DFT results

Ti4CoCu3 [I4mm], (100) surface, 10.7 Å film by HSE06 hybrid DFT => computed band gap 0.00 eV
Sc5Cu2 [C2/c], neutral Sc vacancy (next to 4 Cu and 8 Sc), 28-atom cell by HSE06 hybrid DFT => density of states within about 0.4 eV of the Fermi level 0.705 states/eV per atom
LaCu3Ge2 [P6_3/mmc], (10-10) surface plane, film thickness 7.1 Å by r2SCAN meta-GGA => density of states within about 0.2 eV of the Fermi level 0.554 states/eV per atom
Cs3Na3As2 [R-3m] by SCAN (remark: doubtful: it includes the strain energy of another functional's geometry) => energy of formation -0.43 eV per atom
ScBi2AlO6 [P2_1/c], Si(Bi) center, on 1 of 8 sublattice sites by r2SCAN meta-GGA (remark: doubtful: differences from other cells or methods may come from unequal k-meshes, smearings or other settings) => largest spin moment on one atom 0.173 μB
Nb3WMo4 [P4/mmm], Ta(Mo) center (8-fold site), doped with 12.5% tantalum by BEEF-vdW => density of states within about 0.4 eV of the Fermi level 0.637 states/eV per atom
Hf3RhCo2 [P4/mmm] by GGA-PBEsol => bulk modulus 167 GPa
ordered In0.25Al0.75P [P-4m2], neutral In(Al) center (site 2 of 4), 32-atom host supercell, chemical potentials taken from the elemental phases by MACE-MPA-0+D3(BJ) (machine-learned potential) => defect formation energy 0.94 eV
RbKAuP [Ama2], neutral H(i) center, 32-atom host supercell, chemical potentials taken from the elemental phases by GGA-PBEsol => defect formation energy 0.80 eV
La2PtGa [P2_1/m], (100) surface plane, film thickness 5.7 Å by r2SCAN meta-GGA => mean distance to the nearest neighbour 2.833 Å, distance between the film's outermost nuclei 3.965 Å, shortest distance between two atoms 2.701 Å
D022 VAl3 [I4/mmm], Pb substituting for Al (site 1 of 2), 1 in 27 by r2SCAN meta-GGA => lattice constant a 3.772 Å, lattice constant c 8.298 Å, mean distance from the doped site to its 12 nearest neighbours 2.828 Å, change in volume per atom 2.202 %
Zr2VN2 [C2/m], (110) surface plane, film thickness 4.1 Å by GGA-PBEsol => work function 3.05 eV